First-principles data

harmonic transition-state theory on rev-vdW-DF2 run on adsorbed HCHO → adsorbed HCO + adsorbed H on Ir(111) bearing 2.5 Me-amd ligands per nm², 1.61 nm² cell, Me-amd: N,N'-dimethylacetamidinate (remark: this method missed its lab check on clean surfaces' barriers; any barrier to entering the layer is left out) finished: log10 of the reaction probability per collision from the gas (300 °C, if the layer doesn't block it) = 0.0
harmonic transition-state theory on rev-vdW-DF2 run on dissociation of adsorbed HI into adsorbed H and I on Mo(110) with 10.7 preadsorbed F atoms per nm², 1.12 nm² cell (remark: this method missed its lab check on clean surfaces' barriers; the layer has a lower arrangement that the search missed; the layer rearranges into a higher form than its reference, and a lower one may exist; any barrier to entering the layer is left out; the saddle is mainly another motion than the bond's breaking) finished: log10 of the reaction probability per collision from the gas (300 °C, if the layer doesn't block it) = 0.0
harmonic transition-state theory on RPBE//rev-vdW-DF2 run on reaction CH3OH* → CH3* + OH* on Ru(10-15) precovered with 2.2 tmm per nm², 1.35 nm² cell, tmm: trimethylenemethane (remark: the layer has a lower arrangement that the search missed; counts from the reactant's rearranged layer; the search may have missed a lower arrangement of the layer) finished: log10 of the reaction probability per collision from the gas (300 °C, if the layer doesn't block it) = -16.4
harmonic transition-state theory on optB88-vdW//rev-vdW-DF2 run on HCOOH* → COOH* + H* on Rh(211) precovered with 1.7 hfac nm⁻², 1.78 nm² cell, hfac: hexafluoroacetylacetonate (remark: the same calculation in rev-vdW-DF2 missed its lab check on clean surfaces' barriers; the layer has a lower arrangement that the search missed; the search may have missed a lower arrangement of the layer; any barrier to entering the layer is left out; the saddle is mainly another motion than the bond's breaking) finished: log10 of the reaction probability per collision from the gas (300 °C, if the layer doesn't block it) = 0.0